formula; symmetry; case; theory; remark; result
SnS₂; R-3m, #166; calcium at the tin position (site 2 of 2), 1 of 12 replaced; RS-DDH; -; net spin magnetization integrated over the cell 2 μ_B
NaBTiO₄; I-4, #82; cadmium at the sodium position, 1 of 5 replaced; r2SCAN meta-GGA; -; "net spin magnetization integrated over the cell 1 μ_B; largest atomic spin magnetic moment 0.295 μ_B"
Mg2CuTeO6; P1; neutral Mg vacancy (5-fold site), 30-atom cell; DFT (PBEsol); doubtful: the moment doesn't fit the electron count, so bands are partly filled on this k-mesh; "net spin magnetization integrated over the cell 2.088 μ_B; largest atomic spin magnetic moment 0.743 μ_B"
Y3ScO6; R-3; Mn substituting for Y, 8.33% Mn; r2SCAN+rVV10; -; "net spin magnetization integrated over the cell 4 μ_B; largest atomic spin magnetic moment 3.482 μ_B"
Al₄Ga₂As₅Sb; R3, #146; germanium at the aluminum position (next to 4 As), 1 of 16 replaced; DFT (PBEsol); doubtful; "net spin magnetization integrated over the cell 0.209 μ_B; largest atomic spin magnetic moment 0.024 μ_B"
AuNa₃K₂O₄; C2/m, #12; neutral potassium self-interstitial, supercell of 30 atoms; DFT (PBEsol); -; "net spin magnetization integrated over the cell 0.973 μ_B; largest atomic spin magnetic moment 0.368 μ_B"
V₂MgO₄; I4₁/amd, #141; lithium at the vanadium position, 1 of 8 replaced; HSE06 hybrid DFT; -; "net spin magnetization integrated over the cell 0.001 μ_B; largest atomic spin magnetic moment 1.850 μ_B"
MnS; I-4m2; Cr substituting for Mn, 1 in 16; r2SCAN+rVV10; -; "net spin magnetization integrated over the cell 1 μ_B; largest atomic spin magnetic moment 4.237 μ_B"
LiNbO3-type MgTiO3; R3c; Sb substituting for Ti, 1 in 8; HLE17; -; "net spin magnetization integrated over the cell 1 μ_B; largest atomic spin magnetic moment 0.207 μ_B"
ZrPbTl₂S₄; C2/c, #15; neutral hydrogen at an interstitial site, supercell of 32 atoms; HSE06 hybrid DFT; doubtful; "net spin magnetization integrated over the cell 0.000 μ_B; largest atomic spin magnetic moment 0.000 μ_B"
PbPdTi; F-43m, #216; aluminum at the lead position, 1 of 8 replaced; OFR2; doubtful; "net spin magnetization integrated over the cell 0.406 μ_B; largest atomic spin magnetic moment 0.069 μ_B"
Mn₂Ca₃O₇; Cmc2₁, #36; fluorine at the oxygen position (site 3 of 4), 1 of 28 replaced; DFT (PBEsol); "not the ground state; doubtful: the moment doesn't fit the electron count, so bands are partly filled on this k-mesh"; "net spin magnetization integrated over the cell 24.56 μ_B; largest atomic spin magnetic moment 2.565 μ_B"
Ga3Al5As8; Cm; neutral As vacancy (site 6 of 6), 32-atom cell; r2SCAN+rVV10; -; "net spin magnetization integrated over the cell 0.926 μ_B; largest atomic spin magnetic moment 0.076 μ_B"
calcium titanate-type Al₂MgO₄; -; zirconium at the magnesium position, 1 of 6 replaced; r2SCAN meta-GGA; doubtful; "net spin magnetization integrated over the cell 0.000 μ_B; largest atomic spin magnetic moment 0.042 μ_B"
Al₂Cs₂P₂S; C2/m, #12; neutral phosphorus on the sulfur site, supercell of 35 atoms; r2SCAN meta-GGA; -; "net spin magnetization integrated over the cell 1 μ_B; largest atomic spin magnetic moment 0.444 μ_B"
triclinic CaGe₂O₅; -; silver at the germanium position (site 3 of 3), 1 of 8 replaced; PBEsol+D3(BJ); -; "net spin magnetization integrated over the cell 1.001 μ_B; largest atomic spin magnetic moment 0.500 μ_B"